{"compound": "gaseous Ru(PhEt)(cod)", "system": "name: (1,5-cyclooctadiene)(ethylbenzene)ruthenium", "method": "ωB97X-D3(BJ)", "zero-point energy [eV]": 9.394}